## Cu3InP2O8 (C2/m)
r2SCAN meta-GGA results
formation energy: -1.7 eV/atom